Formula & Symmetry & Case & Method & Remark & Result & measured \\
\hline
Al5P2As2Sb & R3m & - & PBEsol+SOC & doubtful: it includes the strain energy of another functional's geometry & formation energy -0.38 eV per atom & - \\
BaY2O4 & Cmcm & - & HSE12s & - & minimum optical phonon frequency ω$_{min}$ at the Γ point (imaginary modes negative) 59.11 cm^-1 & - \\
tetragonal H$_{4}$NBr & - & uniaxial [100] strain of -0.75% & r²SCAN+D3(BJ) & without LO-TO splitting & top zone-centre optical mode 3268 cm^-1 & unstrained H4NBr (phase II, disordered cubic (CsCl type), P-43m): highest zone-centre phonon = 3135 cm⁻¹ (single crystal, 300 K, F2 N-H stretch (nu3), highest Raman-active fundamental, Raman scattering) \\
Ti$_{2}$Ag & No. 139 & uniaxial [001] strain of -0.5% & TM & - & average DOS within approximately ±0.2 eV of the Fermi level 0.607 states/eV per atom; average v$_{F}$ 3.536 10⁵ m/s & - \\
K$_{3}$Ag$_{3}$Sb$_{2}$ & No. 166 & - & DFT-HSE06 & - & calculated band-gap energy 1.75 eV & - \\
Cd$_{5}$Mn$_{3}$Se$_{4}$Te$_{4}$ & No. 160 & - & DFT-PBEsol & not the ground state & atomic volume 29.6 Å3/atom & - \\
CaO$_{3}$ & No. 41 & (001)-plane biaxial strain: +1.5% & DFT (LDA) & - & minimum optical phonon frequency ω$_{min}$ at the Γ point (imaginary modes negative) 75.15 cm^-1; orientationally averaged electronic relative permittivity ε$_{r}$,∞ 3.375; n$_{∞}$ (orientational average) 1.837 & - \\
CuAgMnSnSe$_{4}$ & No. 82 & - & PET-OMat-S (machine-learned potential) & - & minimum optical phonon frequency ω$_{min}$ at the Γ point (imaginary modes negative) 40.80 cm^-1 & - \\
PbSn$_{4}$Te$_{5}$ & No. 166 & - & DFT-r2SCAN & without LO-TO splitting & top zone-centre optical mode 132 cm^-1 & - \\
BaMgAl$_{3}$ & No. 119 & - & DFT-HSE06 & without LO-TO splitting & top zone-centre optical mode 316 cm^-1 & - \\
Mg4IrCu & I422 & - & WC & - & average DOS within approximately ±0.2 eV of the Fermi level 0.217 states/eV per atom & - \\
BaSrSi & No. 216 & - & DFT (LDA) & - & longitudinal sound speed in the polycrystalline material 3.360 km/s; polycrystalline transverse sound velocity 1.787 km/s; Debye temperature (elastic) 178.2 K & - \\
Mg2CdSe2Te & Cmc21 & -3% uniaxial strain along [100] & DFT-r2SCAN & - & longest center-to-vertex distance in the Mg coordination polyhedron 2.775 Å; average transverse strain 0.982 % & - \\
ordered Ga$_{0.25}$Al$_{0.75}$Sb$_{0.75}$As$_{0.25}$ & No. 25 & (100)-plane biaxial strain: +0.75% & WC & - & calculated minimum direct band gap 0.409 eV & - \\
ordered Mg$_{0.5}$Hg$_{0.5}$SnP$_{2}$ & No. 82 & - & DFT-PBEsol & - & elastic stiffness constant C$_{33}$ 85.69 GPa; elastic stiffness constant C$_{44}$ 38.04 GPa; highest phonon frequency at q = 0 for the cell used in the calculation 361.9 cm^-1; ν (Hill average) 0.307; longitudinal sound speed in the polycrystalline material 4.536 km/s; polycrystalline transverse sound velocity 2.391 km/s & - \\
ordered Mg$_{0.5}$Zn$_{0.5}$Se$_{0.5}$S$_{0.5}$ & No. 33 & - & r²SCAN+D3(BJ) & doubtful: it includes the strain energy of another functional's geometry & energy relative to the composition-weighted average of MgZnS$_{2}$ and MgZnSe$_{2}$ in their Pna21 forms 0.428 meV/atom & - \\
LuSc$_{3}$O$_{6}$ & No. 146 & - & HLE16 & - & CBM effective mass 2.47 mₑ & - \\
HfS & I41md & -2% biaxial strain in the (001) plane & DFT-r2SCAN & without LO-TO splitting & top zone-centre optical mode 366 cm^-1 & - \\
CoPtAl2 & P21 & - & DFT-r2SCAN & - & calculated band-gap energy 0.00 eV & - \\
Al$_{5}$P$_{3}$O$_{3}$ & No. 25 & - & SOGGA & - & CBM effective mass 0.41 mₑ & - \\
ordered SrScIn$_{0.25}$Ga$_{0.75}$ & No. 107 & - & DFT-PBEsol & - & atomic volume 28.6 Å3/atom & - \\
KGaTe$_{2}$ & No. 140 & - & DFT-HSE06 & without LO-TO splitting & top zone-centre optical mode 230 cm^-1 & - \\
Sr$_{2}$ZnPAs & No. 11 & - & r²SCAN+D3(BJ) & doubtful & orientationally averaged electronic relative permittivity ε$_{r}$,∞ 8.517; n$_{∞}$ (orientational average) 2.918 & - \\
SrZnO2 & R-3m & -2% biaxial strain in the (10-10) plane & SevenNet-0 (machine-learned potential) & - & energy difference ΔE with respect to the unstrained lattice 5.897 meV/atom; average of the two in-plane principal stresses (tension taken as positive) -2.409 GPa & - \\
Al$_{2}$Ga$_{4}$As$_{3}$Sb$_{3}$ & No. 156 & - & DFT-PBEsol & without LO-TO splitting & top zone-centre optical mode 328 cm^-1 & - \\
InGa3NAs3 & Cm & - & DFT-PBEsol & - & bulk modulus B$_{0}$ 74 GPa & - \\
GeTiO$_{4}$ & No. 9 & (100)-plane biaxial strain: -2% & PBEsol+DMFT & - & maximum long-time d-shell magnetic moment in the paramagnetic phase 0.000 μ_B; largest unscreened (instantaneous) d-shell local moment 1.202 μ_B & - \\
FeNi2Te4 & C2/m & +1% biaxial strain in the (001) plane & CHGNet 0.3.0 (machine-learned potential) & - & minimum optical phonon frequency ω$_{min}$ at the Γ point (imaginary modes negative) 40.43 cm^-1 & - \\
gamma-titanium monoaluminide & - & uniaxial [001] strain of -1% & HISS & - & calculated band-gap energy 0.00 eV & unstrained TiAl (phase not stated): band gap = 0 eV (metallic, no gap) \\
Hg2GeSiAs4 & I-4 & -2% uniaxial strain along [001] & PBEsol+D3 & - & energy difference ΔE with respect to the unstrained lattice 1.370 meV/atom; longitudinal stress in uniaxial tension (+) or compression (−) -0.860 GPa & - \\
YPb$_{2}$SbO$_{6}$ & No. 12 & - & r²SCAN+SOC & - & calculated minimum direct band gap 2.558 eV & - \\
AgCdGaTe$_{3}$ & No. 1 & - & DFT-r2SCAN & - & a 4.459 Å; b-axis lattice constant 6.466 Å; c 7.778 Å; ρ$_{calc}$ 5.770 g/cm³; average distance from each atom to its closest neighbor 2.682 Å; average nearest-neighbor distance around Ag (CN = 4) 2.782 Å & - \\